First-principles data

[DFT-LDA] monoclinic Ge5Si4C3 (Pm, monoclinic), applied [001]–[010] shear of +3.6%: density of states within about 0.4 eV of the Fermi energy = 0.098 states/eV per atom
[TPSS] tetragonal Y8AsP3Sb4 (I4/mmm, tetragonal): density of states within about 0.4 eV of the Fermi energy = 0.126 states/eV per atom
[HISS] orthorhombic Ni3CoTa4Si4 (Pmm2, orthorhombic): density of states within about 0.4 eV of the Fermi energy = 0.290 states/eV per atom
[HSEsol] orthorhombic CoV15 (Cmmm, orthorhombic): density of states within about 0.4 eV of the Fermi energy = 1.052 states/eV per atom
[r²SCAN+rVV10] Mn3Ni2IrSi6 (C2/m): density of states within about 0.4 eV of the Fermi energy = 0.409 states/eV per atom
[OFR2] CaTi2O4 (Cmcm), +1% biaxial strain in the (001) plane: density of states within about 0.4 eV of the Fermi energy = 0.443 states/eV per atom
[HSE] monoclinic Ni2Pd2TiHf2Sb4 (Pm, monoclinic), P = 4 GPa: density of states within about 0.4 eV of the Fermi energy = 0.222 states/eV per atom
[GGA-PBEsol] rhombohedral Pt3PdV6Ta6 (R3, rhombohedral): density of states within about 0.4 eV of the Fermi energy = 1.168 states/eV per atom
[HSEsol] orthorhombic ZnMgRu2Cr (Pmmn, orthorhombic), (100) plane strained biaxially by +1.5%: density of states within about 0.4 eV of the Fermi energy = 0.305 states/eV per atom, E_strain = 3.537 meV/atom, mean in-plane stress (negative in compression) = 2.818 GPa
[GGA-PBEsol] orthorhombic Al6Co5Pt (Cmmm, orthorhombic), P = 8 GPa: density of states within about 0.4 eV of the Fermi energy = 0.501 states/eV per atom, spin polarization near the Fermi level = 17.81 %, maximum site-projected spin moment = 0.276 μB
[optB88-vdW] WMo2CrC4 (Imm2), Imm2 order with 44% unlike pairs: density of states within about 0.4 eV of the Fermi energy = 0.269 states/eV per atom
[GGA-PBEsol] monoclinic WMoTa2Si2C6 (Cm, monoclinic), +2.4% biaxial strain parallel to (001), zero out-of-plane strain: density of states within about 0.4 eV of the Fermi energy = 0.428 states/eV per atom, E_strain = 22.06 meV/atom, mean in-plane stress (negative in compression) = 11.47 GPa
[DFT-LDA] Ti3AlC2 (P63/mmc): density of states within about 0.4 eV of the Fermi energy = 0.336 states/eV per atom
[BEEF-vdW] monoclinic Sn4Ga3AlSe4 (Pm, monoclinic): density of states within about 0.4 eV of the Fermi energy = 0.228 states/eV per atom
[DFT-LDA] Li2GaMnSe4 (P2/m), spins alternating (001) planes: density of states within about 0.4 eV of the Fermi energy = 0.347 states/eV per atom, maximum site-projected spin moment = 3.531 μB
[r²SCAN] orthorhombic Sn2Rh (Cmce, orthorhombic), uniaxially strained by +1% along [100] (remark: doubtful: the average over energy may be far from the value at the Fermi level itself, and can even change the other way): density of states within about 0.4 eV of the Fermi energy = 0.350 states/eV per atom
[HSE] Ba3Sr3Zn2CdGa3 (Imm2), on the lattice of Ba3Sr3Zn2CdSn3: density of states within about 0.4 eV of the Fermi energy = 0.682 states/eV per atom
[r²SCAN] cubic ZnAg2O4 (Fd-3m, cubic) (remark: doubtful: a missing or small moment may come from starting with too little spin, or none): density of states within about 0.4 eV of the Fermi energy = 1.032 states/eV per atom
[GGA-PBEsol] cubic AlY3 (Pm-3m, cubic): density of states within about 0.4 eV of the Fermi energy = 1.084 states/eV per atom
[DFT-LDA] face-centered cubic Zr: density of states within about 0.4 eV of the Fermi energy = 1.369 states/eV per atom, maximum zone-centre phonon frequency ω_max of the modelled cell = 195.2 1/cm
[r²SCAN+SOC] orthorhombic Ni4PtCoW6 (Amm2, orthorhombic), (100) plane strained biaxially by -1.5%: density of states within about 0.4 eV of the Fermi energy = 0.736 states/eV per atom
[r²SCAN] monoclinic Fe3Si4 (C2/m, monoclinic), collinear AFM, moments changing sign from one (010) plane to the next: density of states within about 0.4 eV of the Fermi energy = 0.611 states/eV per atom, maximum site-projected spin moment = 1.823 μB, total energy with respect to the ferromagnetically initialised solution = 108.9 meV per Fe atom
[mBEEF] tetragonal Ni6Ti4ScMg (I4/mmm, tetragonal): density of states within about 0.4 eV of the Fermi energy = 0.894 states/eV per atom
[DFT-LDA] monoclinic Sn4Cu3GeO8 (Pm, monoclinic), P = 3 GPa: density of states within about 0.4 eV of the Fermi energy = 0.405 states/eV per atom, spin polarization near the Fermi level = -19.74 %, maximum site-projected spin moment = 0.217 μB
[r²SCAN] SrCd2YTe4 (Imma), Imma order with 46% unlike pairs (remark: doubtful: the average over energy may be far from the value at the Fermi level itself, and can even change the other way): density of states within about 0.4 eV of the Fermi energy = 0.378 states/eV per atom
[MS0] Co5NiS8 (F-43m): density of states within about 0.4 eV of the Fermi energy = 0.579 states/eV per atom
[WC] Au7Ag2In2 (C2/m): density of states within about 0.4 eV of the Fermi energy = 0.301 states/eV per atom
[r²SCAN] cubic Ir3Fe (Pm-3m, cubic), uniaxially strained by -1.6% along [001]: density of states within about 0.4 eV of the Fermi energy = 0.920 states/eV per atom, maximum site-projected spin moment = 3.186 μB, E_strain = 3.338 meV/atom, uniaxial tensile stress (negative in compression) = -4.749 GPa
[r²SCAN] TaW3S5Te3 (P3m1), -0.75% biaxial strain in the (0001) plane: density of states within about 0.4 eV of the Fermi energy = 0.211 states/eV per atom
[GGA-PBEsol] trigonal Sn6GeC5 (P3m1, trigonal): density of states within about 0.4 eV of the Fermi energy = 0.301 states/eV per atom
[HISS] Ta2Ir5RuSi4 (I4/mmm): density of states within about 0.4 eV of the Fermi energy = 0.207 states/eV per atom
[vdW-DF-cx] trigonal Si3GeSn2 (P3m1, trigonal), (0001) plane strained biaxially by -3%: density of states within about 0.4 eV of the Fermi energy = 0.188 states/eV per atom